NH2/NH-terminated amorphous Si3N4 (4.3 NH2/nm², 4.3 NH/nm²), reaction N-H* + HfCl4 → N-HfCl3* + HCl at a full inhibitor layer of pivalic acid (bound by tBuCOOH + NH2* → C5H9O2* + NH3; 3.4 per nm²), less one molecule per cell,, 1.16 nm² supercell, gas pressure 10 Pa by transition-state theory on optB88-vdW//r2SCAN+rVV10 (remark: not checked against measurements; from a constrained structure, not a true saddle; its edge-sharing tetrahedra may be unusually reactive; one patch of a glass that a learned potential made; the slab has a lower form; the true top may be higher; with estimated vibrations) → Arrhenius activation energy of the surface reaction starting from the adsorbed state at 250 °C 1.85 eV, log10 of the rate constant from the adsorbed state in s⁻¹ at 250 °C -4.7, log10 of the probability of reaction per gas-surface collision at 250 °C -10.5
amorphous SiO2 with 4.1 OH per 100 Å² of surface, reaction O-H* + Mo(NtBu)2(NMe2)2 → O-Mo(NtBu)2(NMe2)* + HNMe2 (Mo(NtBu)2(NMe2)2 = bis(tert-butylimido)bis(dimethylamido)molybdenum) at a full inhibitor layer of (dimethylamino)trimethylsilane (bound by SiMe3(NMe2) + H* → SiC3H9* + C2H7N; 2.8 per nm²), less one molecule per cell,, 1.45 nm² supercell, gas pressure 10 Pa by transition-state theory on ωB97M-V//r2SCAN+rVV10 (remark: not checked against measurements; one patch of a glass that a learned potential made; the slab has a lower form; with estimated vibrations) → Arrhenius activation energy of the surface reaction starting from the adsorbed state at 250 °C 0.11 eV, log10 of the rate constant from the adsorbed state in s⁻¹ at 250 °C 10.2, log10 of the rate constant of the reverse reaction in s⁻¹ at 250 °C 8.0, log10 of the probability of reaction per gas-surface collision at 250 °C -2.3
clean W(110), reaction Mo(C6H6)2 → C12H11Mo* + H* (by C-H scission) at a full inhibitor layer of aniline (bound by aniline → C6H6N* + ½ H2; 2.0 per nm²), less one molecule per cell,, 1.48 nm² supercell, gas pressure 10 Pa by transition-state theory on r2SCAN+rVV10 (remark: not checked against measurements; an unconfirmed saddle; with estimated vibrations) → Arrhenius activation energy of the surface reaction starting from the adsorbed state at 250 °C 0.06 eV, log10 of the forward prefactor in s⁻¹ at 250 °C, with the adsorbed state as the initial state 13.1, log10 of the rate constant from the adsorbed state in s⁻¹ at 250 °C 12.5, log10 of the rate constant of the reverse reaction in s⁻¹ at 250 °C 3.9
bare Ru(0001), reaction Mo(MeCp)(CO)2(NO) → Mo(MeCp)(CO)(NO)* + CO* (Mo(MeCp)(CO)2(NO) = dicarbonyl(methylcyclopentadienyl)(nitrosyl)molybdenum), 1.01 nm² cell, gas at 10 Pa by transition-state theory on optB88-vdW//r2SCAN+rVV10 (remark: r2SCAN+rVV10 missed its lab check on sticking probabilities; a structure isn't fully relaxed) → Arrhenius activation energy of the surface reaction starting from the adsorbed state at 250 °C 0.47 eV, log10 of the rate constant from the adsorbed state in s⁻¹ at 250 °C 9.1, log10 of the rate constant of the reverse reaction in s⁻¹ at 250 °C 2.8, log10 of the probability of reaction per gas-surface collision at 250 °C 0.0